Calculated properties

formula & space group & system & method & result \\
\hline
WV & Cmmm, no. 65 & in the TaW lattice & PBEsol & density of states within about 0.2 eV of the Fermi level 1.169 states/eV per atom; mean Fermi velocity 4.005 10⁵ m/s; Drude plasma energy (mean over directions) 6.271 eV; resistivity times mean free path, ρλ (mean over directions) 6.465 10⁻¹⁶ Ω m² \\
MgLaPd2Si & I-4m2 & - & r2SCAN & density of states within about 0.2 eV of the Fermi level 0.599 states/eV per atom; Drude plasma energy (mean over directions) 4.128 eV; Drude plasma energy (in the basal plane) 4.637 eV; Drude plasma energy (along c) 2.850 eV; resistivity times mean free path, ρλ (mean over directions) 14.56 10⁻¹⁶ Ω m²; resistivity times mean free path, ρλ (in the basal plane) 11.53 10⁻¹⁶ Ω m² \\
TaVGe$_4$ & C2/m, no. 12 & - & optB88-vdW & density of states within about 0.2 eV of the Fermi level 0.367 states/eV per atom \\
ScLaPS & R3m, no. 160 & in the LaYPS lattice & r2SCAN & density of states within about 0.2 eV of the Fermi level 0.414 states/eV per atom; mean Fermi velocity 5.506 10⁵ m/s; Drude plasma energy (mean over directions) 4.040 eV; Drude plasma energy (in the basal plane) 4.088 eV; Drude plasma energy (along c) 3.944 eV; resistivity times mean free path, ρλ (mean over directions) 18.48 10⁻¹⁶ Ω m² \\